{"compound": "nickel germanide", "system": "(001) film, thickness: approx. 9 Å", "method": "PBE", "work function φ [eV]": 4.49}
{"compound": "hexagonal IrPtAu₂ (112̄0)", "space_group": "No. 187", "system": "d_slab = 5.5 Å", "method": "r2SCAN", "work function φ [eV]": 5.24}
{"compound": "orthorhombic Ta₂NbCN₂ (010)", "space_group": "No. 38", "system": "d_slab = 9.1 Å", "method": "LDA", "work function φ [eV]": 4.72}
{"compound": "ScGe₂SbSe₅", "system": "Sn at the Sb position (Sn_{Sb}) in a sheet, 1 of 4 replaced", "method": "PBE", "remark": "doubtful", "work function φ [eV]": 6.25}